Computed values

| formula | case | theory | remark | core-level N 1s binding-energy shift (relative to N bonded to H and 2 C in gaseous imidazole) [eV] |
|---|---|---|---|---|
| amorphous SiO2 bearing 4.1 OH groups per square nanometer | N atom (in a molecule with no bond to the surface; bonded to H and 2 C) of intact adsorbed imidazole, adsorbed at an areal density of 0.69/nm² | PBEsol ΔSCF on r2SCAN+rVV10 geometries | not checked against measurements; one small patch, and a learned potential made the glass; the surface is metastable, as it has a lower form | -0.32 |